DFT results

crystal  case  method  remark  lower bound on the transition state's imaginary frequency [cm-1]
α-cristobalite SiO2(101) at a hydroxyl coverage of 4.9 nm⁻² (one OH per silanol Si)  reaction O-AsCl2* + H2O → O-AsCl(OH)* + HCl (co-reactant's ligand exchange; following O-H* + AsCl3 → O-AsCl2* + HCl; the grafted As is bonded to one O of the surface), A_cell = 1.63 nm²  r2SCAN+rVV10  so low a frequency is only rough  64